{"compound": "rock-salt PbSe", "space_group": "Fm-3m", "system": "Y substituting for Pb, 1 in 16", "method": "r²SCAN", "lattice constant a [angstrom]": 6.165, "doped-site bond distance d_avg, averaged over the 6 nearest neighbours [angstrom]": 2.928, "change in average atomic volume [%]": -0.596}
{"compound": "RuCuAl", "space_group": "F-43m", "system": "rhodium substituting for ruthenium (Rh_Ru), 1 in 8", "method": "PBEsol", "lattice constant a [angstrom]": 5.610, "doped-site bond distance d_avg, averaged over the 4 nearest neighbours [angstrom]": 2.450, "change in average atomic volume [%]": 0.109}
{"compound": "Cr23C6", "space_group": "Fm-3m", "system": "calcium substituting for chromium (Ca_Cr) (12-fold site), 1 in 23", "method": "r²SCAN", "lattice constant a [angstrom]": 10.59, "doped-site bond distance d_avg, averaged over the 12 nearest neighbours [angstrom]": 2.676, "change in average atomic volume [%]": 3.003}
{"compound": "Y3Zr3TaN8", "space_group": "R-3m", "method": "r²SCAN", "lattice constant a [angstrom]": 6.518, "lattice parameter c [angstrom]": 16.54}
{"compound": "Sc3Rh2In3", "space_group": "P-62m", "system": "Ru substituting for Rh, 1 in 6", "method": "r²SCAN", "lattice constant a [angstrom]": 7.460, "lattice parameter c [angstrom]": 3.269, "doped-site bond distance d_avg, averaged over the 11 nearest neighbours [angstrom]": 2.887, "change in average atomic volume [%]": -0.006}
{"compound": "rock-salt InP", "space_group": "Fm-3m", "system": "Ag substituting for In, 12.5% Ag", "method": "r²SCAN", "lattice constant a [angstrom]": 5.481, "doped-site bond distance d_avg, averaged over the 6 nearest neighbours [angstrom]": 2.684, "change in average atomic volume [%]": -0.814}
{"compound": "RhCoNi4Al6", "space_group": "Pmm2", "system": "gold substituting for nickel (Au_Ni) (site 4 of 4), 1 in 8", "method": "r²SCAN", "lattice constant a [angstrom]": 2.944, "b [angstrom]": 5.798, "lattice parameter c [angstrom]": 8.700, "doped-site bond distance d_avg, averaged over the 8 nearest neighbours [angstrom]": 2.602, "change in average atomic volume [%]": 3.007}
{"compound": "Ca2AlGeAs", "space_group": "P-1", "system": "silicon substituting for arsenic (Si_As), 1 in 6", "method": "r²SCAN", "lattice constant a [angstrom]": 4.246, "b [angstrom]": 6.634, "lattice parameter c [angstrom]": 8.780, "average nearest-neighbor distance at the doped site [angstrom]": 2.474, "change in average atomic volume [%]": 0.390}